a-LaAlO3, reaction La-O + NH3 → La-NH2 + H-O of one molecule with one La-O bond, at a representative 2.45 Å La–O bond, with the attacked La coordinated by 6 O, and the leaving O by 1 Al and 3 La at 99°, 112° and 121° to that bond
functional: PBE0-D3(BJ) on r2SCAN+rVV10 geometries
remark: the same calculation in r2SCAN+rVV10 missed its lab check on reaction energies; a learned potential made the glass; other bonds change too; the search is unsure in glasses with a metal; the attacked bond doesn't fully break
ΔEr with respect to the isolated gas molecule and the empty glass host (exothermic if < 0): 1.58 eV

a-InGaZnO (In:Ga:Zn = 3:1:1), In atom (bonded to 5 O at 2.07 to 2.51 Å), defect-free, melt-quenched sample 3
functional: LAK on r2SCAN geometries
remark: such values missed their lab check, which had only other elements; a learned potential made the glass
C_Q(¹¹⁵In): 218 MHz

rutile titanium dioxide (space group P42/mnm), boron in an interstitial position
functional: HSE06
remark: a lower state may be missing; this method missed its lab check on levels
ZPL for capture of a valence-band hole (initial charge state +2): 3.18 eV
Franck–Condon shift for hole capture at charge +2: 0.99 eV
average vibrational quantum for hole capture by a center of charge +2: 83 meV
Huang–Rhys factor (lower bound) for hole capture in the +2 charge state: 11.9
crossing-point barrier for nonradiative multiphonon hole capture by the center in charge state +2: 1.21 eV
peak emission energy Eem for hole capture at charge +2 (if radiative): 2.19 eV

amorphous InGaZnO4 (cooled at 3 K/ps), Ga atom (bonded to 5 O; 3.95 Å from the defect) at an O vacancy (charge +2; the missing O was bonded to 1 In, 1 Ga and 1 Zn; nearest metals Zn at 2.3 Å, Zn at 2.8 Å, Ga at 3.0 Å, Ga at 3.0 Å and In at 3.2 Å)
functional: r²SCAN
remark: such values missed their lab check; a learned potential made the glass
⁷¹Ga C_Q: -12.1 MHz
electric field gradient asymmetry parameter: 0.65

short-circuited SrRuO3/PbTiO3/SrRuO3 (001) capacitor with a tetragonal P4mm film and RuO2-terminated electrodes, monodomain ferroelectric of 17 cation planes with PbO terminations, biaxially strained by -3%, cubic-perovskite-type SrRuO3 epitaxially strained to it, atomically sharp interfaces
functional: LDA on r2SCAN+rVV10 geometries
remark: the same calculation in r2SCAN+rVV10 missed its lab check; sensitive to spin; carriers spilled into the film in r2SCAN+rVV10, so barriers and fields reflect a pinned band edge, not the interface; includes any change in the interface's bonding
Φn(P away from electrode) − Φn(P toward electrode): 1.66 eV

Si(111), with one H on each top Si atom, etch step (*Si)GeH(OH)2 + HF(g) + H2O(g) → *SiH + GeHF(OH)2(g) + H2O(g) (HF breaking the last Ge-Si back bond, with H2O as the proton's relay), 1.15 nm² cell
functional: r2SCAN+rVV10
ZPE(TS) − ZPE(adsorbed reactant): -0.05 eV
ΔE_ZPE of the transition state vs. separated reactants: 0.16 eV
zero-point contribution to the pre-reaction co-adsorption energy of the two molecules: 0.21 eV
ΔE_ZPE (separated reactants → separated products): -0.01 eV

dissociative electron attachment to gas-phase HfF4(AsH3) producing HfF4⁻ and AsH3
functional: PBE0-D3(BJ)//ωB97X-D3(BJ)
remark: not checked against measurements
0 K thermochemical limit for the reaction: -0.10 eV

the gas-phase ion-pair formation e⁻ + Ru(allyl)Br → RuBr⁻ + allyl⁺ + e⁻
functional: CCSD(T)//ωB97X-D3(BJ)
remark: not checked against measurements
0 K thermochemical limit for the reaction: 9.77 eV

aqueous conversion of [Bi(H2PO4)(OH)(H2O)4]⁺ (pentagonal pyramidal, singlet, ligand bound by 1 phosphoryl O, protonated at phosphoryl O ×2) to [Bi(H2PO4)(OH)(H2O)6]⁺ (dodecahedral, singlet, ligand bound by 1 phosphoryl O, protonated at phosphoryl O ×2), balanced by liquid water; ligand, in any protonation state: phosphate
functional: ωB97M-V/SMD//B3LYP-D4 with 12 explicit outer waters and a learned potential's vibrations
remark: not checked against measurements; unsure by about 10 kJ/mol
standard Gibbs energy change (ΔG°, 25 °C): 13.0 kJ mol⁻¹

Cu (copper) (space group Fm-3m), Mg_Cu at the (111) extrinsic stacking fault
functional: RPBE on r2SCAN geometries
remark: not checked against measurements
segregation energy at the site closest to the fault plane (negative = bound): -0.022 eV
segregation energy at the lowest-energy site near the fault (negative = bound): -0.026 eV

amorphous Ga-Zn oxide (Ga:Zn = 1:5), O atom (bonded to 4 Zn; 2.94 Å from the defect) at an O vacancy holding one H (charge +1; as H on metal; the missing O was bonded to 4 Zn; nearest metals Zn at 1.7 Å, Zn at 2.1 Å, Zn at 2.7 Å, Zn at 2.7 Å and Ga at 3.2 Å)
functional: LAK on r2SCAN geometries
remark: such values missed their lab check; a learned potential made the glass
nuclear quadrupole coupling constant C_Q of ¹⁷O: 1.89 MHz

isolated neutral Cu–Xe atom pair, lowest electronic state found, relative to the separated-atom limit
functional: scalar-relativistic LDA
remark: not checked against measurements
two-body interaction energy at 1.3 Å separation: 41.11 eV
two-body interaction energy at 1.4 Å separation: 26.49 eV
two-body interaction energy at 1.5 Å separation: 16.95 eV
two-body interaction energy at 1.6 Å separation: 10.69 eV
two-body interaction energy at 1.8 Å separation: 3.921 eV
two-body interaction energy at 2 Å separation: 1.132 eV

the gas-phase dissociative ionization e⁻ + ZrCl2I → ZrClI + Cl⁺ + 2 e⁻
functional: r2SCAN-D4//ωB97X-D3(BJ)
remark: not checked against measurements
0 K thermochemical limit for the reaction: 18.29 eV

β-silicon nitride, complex of a substitutional oxygen impurity at the nitrogen site and a substitutional magnesium impurity at the silicon site, charge 0, spin 1/2, on the N site with 3 Si at a mean 1.74 Å, about C1 symmetry, nucleus: Si with 4 N at 1.72 to 1.74 Å, 1.74 Å from the atom with the most spin, the higher in isotropic coupling's size of 2 such
functional: HSE06
remark: the isotropic part lacks core polarization
²⁹Si A-tensor principal component of least magnitude: 28.2 MHz
²⁹Si principal hyperfine coupling constant (intermediate in magnitude): 28.5 MHz
²⁹Si principal hyperfine coupling constant of largest magnitude: 29.1 MHz

amorphous In2O3, O atom (bonded to 4 In; 3.96 Å from the defect) at an O vacancy (charge +2; the missing O was bonded to 4 In; nearest metals In at 1.9 Å, In at 2.3 Å, In at 2.6 Å, In at 2.8 Å and In at 3.0 Å)
functional: r²SCAN
remark: such values missed their lab check; a learned potential made the glass
nuclear quadrupole coupling constant C_Q of ¹⁷O: 1.19 MHz
electric field gradient asymmetry parameter: 0.20

4H-SiC(0001), with one F on each top Si atom, etch step (*C)3SiF + H(g) → (*C)2SiHF + *C• (H• breaking the Si-C back bond, from the Si side), 0.98 nm² cell
functional: transition-state theory on HSE06-D3(BJ)//r2SCAN+rVV10
remark: this method missed its lab check on barriers; a higher saddle may lie on the way; a lower path may exist; on the hexagonally stacked one of this polytype's two terraces; semilocal DFT tends to lower or remove radicals' barriers
log10 of the rate of passage through the TS in s⁻¹ per free site from the gas-phase reactant at 1 Torr and 25 °C: -15.4
log10 of the rate of passage through the TS in s⁻¹ per free site from the gas-phase reactant at 1 Torr and 250 °C: -6.7
log10 of the rate of passage through the TS in s⁻¹ per free site from the gas-phase reactant at 1 Torr and 600 °C: -2.1